Calculated properties

The etch step *Hf + *OH + HF(g) + NH3(g) → *Hf-F + H2O(g) + NH3(g) (HF turning OH into H2O, with NH3 as the proton's relay) on amorphous HfO2 with an OH coverage of 6.7 nm⁻² (1.19 nm² cell) was studied in ωB97M-V//r²SCAN+rVV10 (remark: not checked against measurements; a better way to the gas may need less; one patch of a glass that a learned potential made; the product is barely a minimum), where its ΔE_des for both gaseous products equals 1.88 eV.